Computed values

Task: estimate the DFT-LDA result for Sn substituting for Si in ZrCo3Si2 (P6/mmm) (1 in 12).
Answer: DOS near E_F (about ±0.4 eV) 0.728 states/eV per atom